{"compound": "hafnium mononitride", "space_group": "Fm-3m", "system": "random substitution of nitrogen by chlorine, concentration 24% on the nitrogen sublattice, 12.0 per 100 sites overall", "method": "PBEsol", "remark": "the lattice partly rebuilt itself on relaxing; a cell changed shape, which a film might not allow; not fully relaxed", "minimum interatomic distance r_min for Cl-Cl pairs [Å]": 2.67, "d_min(Cl–N) [Å]": 2.74, "d_min(Cl–Hf) [Å]": 2.36, "minimum interatomic distance r_min for N-N pairs [Å]": 2.91, "d_min(N–Hf) [Å]": 2.04, "minimum interatomic distance r_min for Hf-Hf pairs [Å]": 2.71}
{"compound": "dimolybdenum nitride", "space_group": "I4₁/amd", "system": "random substitution of nitrogen by chlorine, concentration 19% on the nitrogen sublattice, 6.2 per 100 sites overall", "method": "PBEsol", "remark": "the perfect host distorts too; even the perfect host changes shape in PBEsol, so it may not keep this structure; a cell changed shape, which a film might not allow; not fully relaxed", "minimum interatomic distance r_min for Cl-Cl pairs [Å]": 2.61, "d_min(Cl–N) [Å]": 2.54, "d_min(Cl–Mo) [Å]": 2.25, "minimum interatomic distance r_min for N-N pairs [Å]": 2.71, "d_min(N–Mo) [Å]": 1.97, "minimum interatomic distance r_min for Mo-Mo pairs [Å]": 2.45}